Computed values

| Formula | Functional | Distance to the closest Mo atom at the energetically most favorable site [angstrom] | Height above the topmost atom of the clean surface at the most stable adsorption site [angstrom] | net Bader charge at the lowest-energy adsorption site [e] | Absolute value of the Hirshfeld-projected spin moment on the adatom, most stable site [μB] |
|---|---|---|---|---|---|
| one adsorbed Pt atom on a (110)-oriented Mo substrate compressed by 1.5% along both in-plane directions | r2SCAN+rVV10 | 2.51 | 1.92 | -0.79 | 0.00 |